DD-PBE0 on HSE06 geometries predicts that an aluminum–oxygen divacancy (V(Al)–V(O)) in theta-aluminum(III) oxide (charge -2, spin 1/2, on the Al site with 4 O at a mean 1.77 Å and the O site with 3 Al at a mean 1.83 Å, about Cs symmetry, nucleus: Al with 6 O at 1.81 to 2.08 Å, part of the defect, 7.49 Å from the atom with the most spin) has a ²⁷Al CQ of -12.1 MHz and a Voronoi spin population of the atom of 0.000 electrons.